[r2SCAN-D4/SMD//B3LYP-D4] the aqueous cleavage of the Ge-O bond of GeCl2(OH)-OGeH3 (a cluster model of GeO2) by HCl, 3 further explicit waters, etchant at 1 mol/L, its parts already together, associative path (remark: this method missed its lab check; the change with temperature is unreliable): log10 k (Eyring, per bond, k in s⁻¹, 80 °C, 1 M preassociated etchant) = 4.6
[PBE0-D3(BJ)/SMD//B3LYP-D4] breaking of the Si-O bond in a cluster model of SiO2, Si(OH)F2-OSiH3, on reaction with H2F3⁻ in the aqueous phase, plus 3 explicit H2O, etchant conc. 1 M, proceeding associatively (remark: this method missed its lab check; the change with temperature is unreliable): per-bond log10 TST rate (rate in s⁻¹) for 1 M etchant at T = 80 °C = 6.9
[LC-ωPBE-D3(BJ)/SMD//B3LYP-D4] breaking of the In-As bond in a cluster model of InAs, In(OH)2(H2O)-AsH2, on reaction with OH⁻ in the aqueous phase, 3 more waters included explicitly, 1 mol dm⁻³ etchant, proceeds by hydrolysis (remark: this method missed its lab check; the change with temperature is unreliable; the metal has fewer neighbors than in many solids, so may react far more easily than its film; the metal may hold too few waters; ωB97M-V's barriers on metals are below measured ones): per-bond log10 TST rate (rate in s⁻¹) for 1 M etchant at T = 80 °C = -3.1
[LC-ωPBE-D3(BJ)/SMD//B3LYP-D4] HCl-mediated Si–O bond scission in the SiO2 model cluster Si(OSiH3)(OH)2-OSiH3 in water, associative mechanism, 3 additional explicit waters, preformed etchant complex at 1 mol/L (remark: this method missed its lab check; the change with temperature is unreliable): log10 k (Eyring, per bond, k in s⁻¹, 80 °C, 1 M preassociated etchant) = -1.7